crystal  case  theory  remark  transition-state energy relative to that on the clean surface, both referenced to the gas phase [eV]
Rh(CH₂CHCH₂)(CO)₂* dissociation to Rh(CH₂CHCH₂)(CO)* + CO* on CO-precovered Rh(211) (7.5 CO nm⁻²)  periodic surface cell of 1.07 square nanometres  optB88-vdW//rev-vdW-DF2  the same calculation in rev-vdW-DF2 missed its lab check on clean surfaces' barriers; it binds differently on the clean surface  2.31
Ir(CH₂CHCH₂)₃(ads) → Ir(CH₂CHCH₂)₂(CH₂CCH₂)(ads) + H(ads) on Ir(111) at a CH₂CHCH₂ precoverage of 3.1 nm⁻²  periodic surface cell of 1.61 square nanometres  optB88-vdW//rev-vdW-DF2  the same calculation in rev-vdW-DF2 missed its lab check on clean surfaces' barriers; it binds differently on the clean surface  0.87
reaction Ru(CH2CHCHCH2)(PhEt)* + O* → Ru(cyclo[C(CHCH3)CHCHCHCHCH])(CH2CHCHCH2)* + OH* on Ru(0001) precovered with 5.0 O per nm²  1.59 nm² cell, PhEt: ethylbenzene  r²SCAN+rVV10//rev-vdW-DF2  the same calculation in rev-vdW-DF2 missed its lab check on clean surfaces' barriers; the clean surface's cell may differ in width  0.74
reaction Mo((CH3)3CN)2(N(CH3)2)2* → Mo((CH3)3CN)2(CH3NCH2)(N(CH3)2)* + H* on Mo(321) precovered with 1.8 (CH3)3CN per nm²  periodic surface cell of 1.67 square nanometres  RPBE//rev-vdW-DF2  the clean surface's value is doubtful  2.25
the reaction TaF5* → TaF4* + F* on Al-terminated Al3Ta(110) precovered with 17.2 H per nm²  1.4 nm² cell  rev-vdW-DF2  this method missed its lab check on clean surfaces' barriers; the surface itself rearranges; the search may have missed a lower arrangement of the layer; may include a further rebuilding of the surface; it binds differently on the clean surface  1.39
SiH₃Cl* → SiH₃* + Cl* over Si-terminated tetragonal MoSi₂(112) in the presence of 1.8 C₆H₆ per nm²  periodic surface cell of 1.65 square nanometres  RPBE//rev-vdW-DF2  the clean surface's cell may differ in width  0.33
SiCl₄* → SiCl₃* + Cl* on Ni-precovered Ni/Si-terminated NiSi(111) (7.8 Ni/nm²)  periodic surface cell of 1.16 square nanometres  rev-vdW-DF2  this method missed its lab check on clean surfaces' barriers; DFT didn't follow the whole path; it binds differently on the clean surface  -0.86
CoH(PF₃)₄_ads → CoH(PF₃)₃_ads + PF₃_ads on the Co/Si-terminated (100) face of CoSi (areal density of preadsorbed Si = 14.1 nm⁻²)  periodic surface cell of 1.56 square nanometres  optB88-vdW//rev-vdW-DF2  the same calculation in rev-vdW-DF2 missed its lab check on clean surfaces' barriers; the clean surface's value is doubtful  0.84
elementary step SiH₃Cl* → SiH₃* + Cl* on the Si termination of NbSi₂(101̄2) at 16.3 nm⁻² F precoverage  periodic surface cell of 1.53 square nanometres  RPBE//rev-vdW-DF2  the layer has a lower arrangement that the search missed; the barrier may be too high, as the path starts above the reactants' lowest state; the saddle has no imaginary mode on a rigid slab; the surface itself rearranges; the layer rearranges into a higher form than its reference, and a lower one may exist; may include a further rebuilding of the surface; it binds differently on the clean surface  4.67
surface reaction N(CH₃)₂(a) → CH₃NCH₂(a) + H(a) on the Si termination of Mo₃Si(110) in the presence of 11.8 preadsorbed Si atoms per nm²  periodic surface cell of 1.35 square nanometres  r²SCAN+rVV10//rev-vdW-DF2  the same calculation in rev-vdW-DF2 missed its lab check on clean surfaces' barriers; the barrier may be too low, as DFT didn't follow the whole path  0.32